DFT results

A carbon interstitial defect in Ni$_{3}$Ga$_{2}$Ge (space group P6/mmm) was studied in r2SCAN, where its binding energy of one added C atom equals -2.86 eV, its volume that one added C atom takes up equals 4.4 Å³ and its change of the cell's net moment with one C atom added equals 0.00 μB.